DFT results

## lithium iridate (Li2IrO3) (#15)
r²SCAN results
magnetic moment per atom: 0.00 Bohr magnetons per atom

## ScTi2N3 (#12)
r²SCAN results
ρ: 5.05 g/cm³
formation energy with respect to competing phases: 8 meV atom⁻¹
cohesion energy: 6.64 eV atom⁻¹
total density of states (TDOS) at EF: 0.36 per eV per atom

## Li2Zr9C6O6 (#12)
r²SCAN results
average volume per atom: 12.6 Å^3/atom

## (001)-oriented PbLa2Sb2Te2Se surface (#129)
PBEsol results
surface energy: 0.19 J/m²